DFT results

| Formula | Symmetry | Method | Net moment [μB/atom] |
|---|---|---|---|
| Li3SbO3 | R-3 | r²SCAN | 0.00 |